First-principles data

When ScAl35N36 (P3m1) is calculated with r2SCAN meta-GGA, the calculated bandgap is 4.84 eV.